- AgCrS2 (R3m): r2SCAN dν/dP of the highest-wavenumber mode 5.7 cm-1/GPa, Gruneisen parameter of the highest phonon mode 1.22, minimum phonon Gruneisen parameter with a low-frequency cutoff of 50 cm-1 1.18, elastic bulk modulus 83 GPa